Simulation summary

amorphous ternary oxide containing indium and zinc in a mole ratio of 1 to 5, In atom (bonded to 5 O; 3.17 Å from the defect) at interstitial H (charge -1; as a hydroxyl; nearest metals Zn at 2.4 Å, Zn at 2.5 Å, Zn at 2.7 Å, Zn at 2.8 Å and In at 2.8 Å); r2SCAN meta-GGA (remark: such values missed their lab check, which had only other elements; a learned potential made the glass; it may ionize in a larger cell; metals trap two of the electrons, and in HSE06 such forms are almost never as stable as charge +1; includes a lasting rearrangement of the glass); quadrupole coupling C_Q of ¹¹⁵In -217 MHz; field-gradient asymmetry η 0.52